DFT results

[r2SCAN+U+rVV10] Cl₆MnNa₂Tl (R3, No. 146): band center ε_3p − E_VBM of occupied Cl states = -2.66 eV
[r²SCAN] NiSb₂Tb (P4/nmm, No. 129): mean net atomic charge of Tb from Bader analysis = 1.58 e, mean net atomic charge of Ni from Bader analysis = -0.38 e, mean net atomic charge of Sb from Bader analysis = -0.60 e
[r²SCAN] As₂CaRhRu (I4̄m2, No. 119): 400–700 nm absorption cross section per volume of a sphere in water in the small-particle limit = 20 μm²/μm³, 700–1350 nm absorption cross section per volume of a sphere in water in the small-particle limit = 6.1 μm²/μm³
[r2SCAN shifted to the HSE06 gap] F₆PtSr (R3̄m, No. 166): long-wavelength refractive index = 1.67, high-frequency dielectric constant = 2.78, index of refraction at 589 nm = 1.69, Δn(λ → ∞) = 0.083, birefringence Δn at 589 nm = 0.088, Abbe coefficient = 49
[r²SCAN] Fe₄MgSn₆ (I4̄2m, No. 121): 3d orbital population per Fe atom (occupied states) = 6.9, occupied Fe 3d band center relative to the Fermi level = -2.60 eV, 5s orbital population per Sn atom (occupied states) = 1.6, occupied Sn 5s band center relative to the Fermi level = -7.66 eV, 5p orbital population per Sn atom (occupied states) = 2.8, occupied Sn 5p band center relative to the Fermi level = -3.59 eV
[r²SCAN] Co₅Y₂Zn₅ (Pmmm, No. 47): 4d orbital population per Y atom (occupied states) = 2.6, occupied Y 4d band center relative to the Fermi level = -2.58 eV, 3d orbital population per Co atom (occupied states) = 7.9, occupied Co 3d band center relative to the Fermi level = -2.30 eV, 3d orbital population per Zn atom (occupied states) = 9.9, occupied Zn 3d band center relative to the Fermi level = -7.60 eV
[r2SCAN+U] F₁₅FeZr₃ (R3̄c, No. 167): linear pressure coefficient of Eg = 4.7 meV/GPa, computed dE_g/d ln V = -0.47 eV, relative change in magnetic moment per unit volumetric strain, (dM/M)/(dV/V) = 0.00, bulk modulus = 102 GPa
[r²SCAN] Ra2BiIrO6 (Fm-3m): real part of the dielectric function at 633 nm = 8.1, ε2 at 633 nm = 0.41
[r²SCAN] Ho2CuGe6 (Amm2): R(450 nm) = 60 %, R(550 nm) = 63 %, R(633 nm) = 63 %, R(650 nm) = 64 %
[r²SCAN] Pt₉Sb₂Zr (P4/mmm, No. 123): Zr-4d N(EF) per eV per Zr atom = 0.20, Pt-5d N(EF) per eV per Pt atom = 0.54, Sb-5s N(EF) per eV per Sb atom = 0.045, Sb-5p N(EF) per eV per Sb atom = 0.56
[r²SCAN] Sr3Cu3Ga (C2/m): Sr-4d N(EF) per eV per Sr atom = 0.58, Cu-3d N(EF) per eV per Cu atom = 0.081, Ga-4s N(EF) per eV per Ga atom = 0.041, Ga-4p N(EF) per eV per Ga atom = 0.91
[r²SCAN] NiRuY₃ (Pmmn, No. 59): nickel electric field gradient (Vzz) = -2.89 ×10²¹ V/m², nickel electric field gradient (EFG) asymmetry parameter = 0.36, absolute value of the nuclear quadrupole coupling constant of nickel = 11.3 MHz, highest nuclear quadrupole resonance frequency of nickel = 5.79 MHz, ruthenium electric field gradient (Vzz) = 6.21 ×10²¹ V/m², ruthenium electric field gradient (EFG) asymmetry parameter = 0.47
[r2SCAN+U] MgNi2O4 (P-1): effective electron mass along a direction 10° from [010] = 2.0 m0, conduction-band effective mass at 35° from [111̄] = 7.2 m0, conduction-band effective mass at 30° from [101] = 45 m0
[r²SCAN] Ti3MnNi2Al3 (P-62m): magnetic moment at the Ti site = 0.15 μB, magnetic moment at the Mn site = -0.28 μB, magnetic moment at the Ni site = 0.13 μB
[r²SCAN] Fe₃PtSc₂ (P6₃/mmc, No. 194): magnetic moment = 1.08 μB/atom
[r²SCAN] GaNiTm (Pnma, No. 62): R(450 nm) = 47 %, R(550 nm) = 55 %, R(633 nm) = 58 %, R(650 nm) = 58 %